Relaxed structures from a DFT study of cyclo[CCH2CHCHCCH2CHCH] adsorbed on Rh(100)

They can include metastable forms and reference structures, such as a clean host or a free molecule. Learned potentials proposed many of the starting structures, and made any amorphous part.

A slab (C8H8Rh80), relaxed in rev-vdW-DF2 with the first 48 atoms held:
96
Lattice="10.7803 0 0 0 10.7803 0 0 0 25" pbc="T T F"
Rh 0 0 6
Rh 2.695 0 6
Rh 5.39 0 6
Rh 8.085 0 6
Rh 0 2.695 6
Rh 2.695 2.695 6
Rh 5.39 2.695 6
Rh 8.085 2.695 6
Rh 0 5.39 6
Rh 2.695 5.39 6
Rh 5.39 5.39 6
Rh 8.085 5.39 6
Rh 0 8.085 6
Rh 2.695 8.085 6
Rh 5.39 8.085 6
Rh 8.085 8.085 6
Rh 1.347 1.347 7.906
Rh 4.043 1.347 7.906
Rh 6.738 1.347 7.906
Rh 9.433 1.347 7.906
Rh 1.347 4.043 7.906
Rh 4.043 4.043 7.906
Rh 6.738 4.043 7.906
Rh 9.433 4.043 7.906
Rh 1.347 6.738 7.906
Rh 4.043 6.738 7.906
Rh 6.738 6.738 7.906
Rh 9.433 6.738 7.906
Rh 1.347 9.433 7.906
Rh 4.043 9.433 7.906
Rh 6.738 9.433 7.906
Rh 9.433 9.433 7.906
Rh 0 0 9.811
Rh 2.695 0 9.811
Rh 5.39 0 9.811
Rh 8.085 0 9.811
Rh 0 2.695 9.811
Rh 2.695 2.695 9.811
Rh 5.39 2.695 9.811
Rh 8.085 2.695 9.811
Rh 0 5.39 9.811
Rh 2.695 5.39 9.811
Rh 5.39 5.39 9.811
Rh 8.085 5.39 9.811
Rh 0 8.085 9.811
Rh 2.695 8.085 9.811
Rh 5.39 8.085 9.811
Rh 8.085 8.085 9.811
Rh 6.735 1.348 11.73
Rh 1.36 1.36 11.713
Rh 4.052 1.352 11.728
Rh 9.428 1.379 11.719
Rh 4.037 4.042 11.726
Rh 6.752 4.04 11.732
Rh 1.339 6.724 11.75
Rh 4.028 6.74 11.732
Rh 6.743 6.738 11.726
Rh 1.352 9.402 11.719
Rh 4.045 9.432 11.731
Rh 6.728 9.429 11.728
Rh 9.42 9.42 11.713
Rh 1.321 4.02 11.77
Rh 9.441 4.056 11.75
Rh 9.46 6.76 11.769
Rh 2.721 2.699 13.548
Rh 5.389 2.693 13.547
Rh 5.39 8.088 13.547
Rh 8.059 8.081 13.548
Rh -0.001 0 13.556
Rh 5.39 0 13.556
Rh 8.103 0.017 13.598
Rh 8.063 2.718 13.565
Rh 0 5.39 13.587
Rh 2.698 5.378 13.557
Rh 5.39 5.39 13.552
Rh 8.082 5.402 13.557
Rh 2.717 8.063 13.565
Rh 2.675 10.764 13.6
Rh 0.03 2.652 13.767
Rh 10.75 8.128 13.766
C 9.43 0.229 15.091
C 1.347 10.552 15.093
C 9.734 1.628 15.463
C 1.043 9.152 15.464
C 0.291 2.005 15.82
H 8.905 2.276 15.811
H 1.872 8.505 15.813
C 10.486 8.776 15.819
C 1.318 0.913 16.111
H 8.453 9.403 16.147
C 9.457 9.866 16.109
H 2.322 1.376 16.154
H 0.415 2.919 16.412
H 10.36 7.861 16.411
H 1.123 0.513 17.128
H 9.647 10.265 17.128

A slab (C8H8Rh80), relaxed in rev-vdW-DF2 with the first 48 atoms held:
96
Lattice="10.7803 0 0 0 10.7803 0 0 0 25" pbc="T T F"
Rh 0 0 6
Rh 2.695 0 6
Rh 5.39 0 6
Rh 8.085 0 6
Rh 0 2.695 6
Rh 2.695 2.695 6
Rh 5.39 2.695 6
Rh 8.085 2.695 6
Rh 0 5.39 6
Rh 2.695 5.39 6
Rh 5.39 5.39 6
Rh 8.085 5.39 6
Rh 0 8.085 6
Rh 2.695 8.085 6
Rh 5.39 8.085 6
Rh 8.085 8.085 6
Rh 1.347 1.347 7.906
Rh 4.043 1.347 7.906
Rh 6.738 1.347 7.906
Rh 9.433 1.347 7.906
Rh 1.347 4.043 7.906
Rh 4.043 4.043 7.906
Rh 6.738 4.043 7.906
Rh 9.433 4.043 7.906
Rh 1.347 6.738 7.906
Rh 4.043 6.738 7.906
Rh 6.738 6.738 7.906
Rh 9.433 6.738 7.906
Rh 1.347 9.433 7.906
Rh 4.043 9.433 7.906
Rh 6.738 9.433 7.906
Rh 9.433 9.433 7.906
Rh 0 0 9.811
Rh 2.695 0 9.811
Rh 5.39 0 9.811
Rh 8.085 0 9.811
Rh 0 2.695 9.811
Rh 2.695 2.695 9.811
Rh 5.39 2.695 9.811
Rh 8.085 2.695 9.811
Rh 0 5.39 9.811
Rh 2.695 5.39 9.811
Rh 5.39 5.39 9.811
Rh 8.085 5.39 9.811
Rh 0 8.085 9.811
Rh 2.695 8.085 9.811
Rh 5.39 8.085 9.811
Rh 8.085 8.085 9.811
Rh 4.048 1.345 11.716
Rh 6.75 1.34 11.729
Rh 1.353 1.355 11.722
Rh 6.735 4.035 11.714
Rh 9.43 4.027 11.721
Rh 1.35 4.058 11.721
Rh 4.045 4.05 11.714
Rh 4.031 6.745 11.729
Rh 6.732 6.74 11.716
Rh 9.427 6.73 11.722
Rh 1.342 9.44 11.748
Rh 4.039 9.43 11.731
Rh 6.742 9.435 11.731
Rh 9.438 9.426 11.748
Rh 9.445 1.322 11.755
Rh 1.335 6.764 11.755
Rh 5.431 0.006 13.546
Rh 0.006 2.72 13.534
Rh 2.71 2.728 13.531
Rh 5.396 2.697 13.546
Rh 5.385 5.388 13.546
Rh 8.07 5.357 13.531
Rh 10.774 5.365 13.534
Rh 5.349 8.079 13.546
Rh 2.803 0.062 13.589
Rh 8.077 2.687 13.552
Rh 2.703 5.398 13.552
Rh 7.977 8.023 13.589
Rh 10.769 0.057 13.75
Rh 0.012 8.028 13.749
Rh 2.674 8.124 13.695
Rh 8.107 10.742 13.695
C 1.43 8.819 15.153
C 9.351 10.046 15.153
C 9.307 8.584 15.275
C 1.473 10.281 15.276
H 8.229 8.144 15.417
H 2.551 10.721 15.418
C 0.51 0.438 15.801
C 10.27 7.647 15.8
H 0.905 1.428 16.055
H 9.875 6.657 16.055
C 9.917 0.057 16.324
C 0.863 8.028 16.324
H 9.341 0.978 16.496
H 1.439 7.107 16.495
H 0.847 8.605 17.269
H 9.933 10.26 17.269
